We ran DFT-PBEsol on TaSiC₂ (Pmn2₁) and found that its atomic volume is 12.0 Å³/atom.